hexagonal diamond Si in P63/mmc, +4.5% shear strain between [1-100] and [0001] | PBEsol | lowest optical phonon at the zone centre (negative if imaginary): 92.86 cm⁻¹
Ba5Mg in P-62m | PBEsol | lowest optical phonon at the zone centre (negative if imaginary): 37.54 cm⁻¹
ordered In₀.₇₅Al₀.₂₅Sb₀.₅As₀.₅ in C2, P = 1.5 GPa | PBEsol | lowest optical phonon at the zone centre (negative if imaginary): 42.18 cm⁻¹
LuMo₅ in P4/mmm | HSE06 | lowest optical phonon at the zone centre (negative if imaginary): 60.98 cm⁻¹
TiAl₂Si in I4̄m2 | PBEsol | lowest optical phonon at the zone centre (negative if imaginary): 208.8 cm⁻¹
beta-cristobalite SiO₂ in I4̄2d, shear strain of +1.5% between the [110] and [001] directions | r2SCAN | lowest optical phonon at the zone centre (negative if imaginary): 136.8 cm⁻¹
SrTiPt₂Ga in I4̄m2 | r2SCAN | lowest optical phonon at the zone centre (negative if imaginary): 95.07 cm⁻¹
InTe in R3m | PET-MAD-S 1.6+D3(BJ) (machine-learned potential) | lowest optical phonon at the zone centre (negative if imaginary): 33.16 cm⁻¹
Cs2PoBrCl5 in I4mm, +3% biaxial strain in the (100) plane, other dimensions held | r2SCAN | lowest optical phonon at the zone centre (negative if imaginary): 21.21 cm⁻¹ | mean electronic relative permittivity: 2.944 | long-wavelength refractive index (mean over directions): 1.716
Ni₅Cu in P4/mmm, with the lattice vectors of Ni₅Ag | r2SCAN | lowest optical phonon at the zone centre (negative if imaginary): 94.29 cm⁻¹
CdAlSbSe in R3m, biaxial ε∥ = -3%, (0001) plane | optB88-vdW | lowest optical phonon at the zone centre (negative if imaginary): 40.93 cm⁻¹
B19 TiPd in Pmma, biaxially strained by +2.4% in the (100) plane, cell otherwise fixed | PET-MAD-S 1.6 (machine-learned potential) | lowest optical phonon at the zone centre (negative if imaginary): 72.24 cm⁻¹